formula & symmetry & case & theory & remark & result & lab value \\
\hline
NbNi$_3$O$_6$ & No. 148 & - & r2SCAN+U & - & formation energy -1.77 eV/atom & - \\
BaLaO$_2$ & No. 11 & - & DFT-r2SCAN & - & formation energy -2.96 eV/atom & - \\
Al$_{15}$C$_{12}$Cr & No. 160 & - & DFT-PBEsol & - & calculated band gap 0.00 eV & - \\
scandium vanadate & No. 14 & - & DFT-r2SCAN & - & density 3.44 g/cm³; energy above competing phases 27 meV/atom; cohesive energy 6.45 eV/atom & ScVO4 (I41/amd): density 3.6 g/cm³ \\
Al$_2$O$_6$RuV & No. 1 & - & r2SCAN+U & - & density 5.40 g/cm³; energy above competing phases 46 meV/atom; states at Fermi level 0.09 per eV per atom & - \\
O$_4$Ra$_2$Si & No. 164 & - & DFT-r2SCAN & - & mass that the first step takes up from ice 13.2 % & - \\
MgNb$_2$Ru$_2$Se$_8$ & No. 12 & no spin & r2SCAN+rVV10 & - & calculated least direct gap 0.54 eV & - \\
Bi$_2$Cs$_3$Cu$_3$S$_6$ & No. 12 & - & DFT-r2SCAN & - & volume 26.4 Å³/atom & - \\
CO$_5$Ti$_5$ & No. 12 & - & r2SCAN+rVV10 & - & formation energy -2.71 eV/atom & - \\
AcAs & No. 194 & - & r2SCAN+rVV10 & - & formation energy -1.58 eV/atom & - \\
Ga$_3$P$_4$ & No. 1 & - & r2SCAN+rVV10 & - & density 3.95 g/cm³; energy above competing phases 26 meV/atom; cohesive energy 3.74 eV/atom & - \\
Ag$_2$PtS$_4$Zn & No. 156 & - & r2SCAN+rVV10 & - & volume 19.5 Å³/atom & - \\
F$_5$PZn$_4$ & No. 3 & no spin & r2SCAN+rVV10 & - & calculated band gap 1.04 eV & - \\
Mn2O(AsO4) & C2/c & - & r2SCAN+U & the magnetic order is undecided & largest atomic moment 4.20 μB; magnetisation 0.00 T; lead of parallel spins over the best other order -16.7 meV per magnetic atom & - \\
CsFMoO$_3$ & No. 113 & - & HSE06 with spin-orbit coupling & - & excess of the least direct gap over the band gap by HSE06 with spin-orbit coupling 0.00 eV; narrowing of HSE06's band gap by spin-orbit coupling 0.00 eV & - \\
K3P & P63/mmc & - & r2SCAN+rVV10 & - & volume 34.2 Å³/atom & - \\